HSE06 gives sodium tin tantalum selenide (Na3Sn2TaSe6) (#12) a theoretical energy band gap of 0.59 eV.
HSE06 predicts that calcium chromium oxide (CaCrO4) (#63) has a theoretical energy band gap of 3.68 eV.